Computed values

[HSE06 on r2SCAN geometries] amorphous InGaZnO4 with a low mass density of 5.53 g cm⁻³, Zn atom (bonded to 4 O; 3.50 Å from the defect) at interstitial H (charge -1; as H on metal; nearest metals Ga at 1.6 Å, Zn at 2.0 Å, Ga at 2.6 Å, Zn at 3.1 Å and In at 3.2 Å) (remark: such values missed their lab check; a learned potential made the glass; usually not the lowest form at this charge): ⁶⁷Zn quadrupolar coupling constant C_Q = 26.8 MHz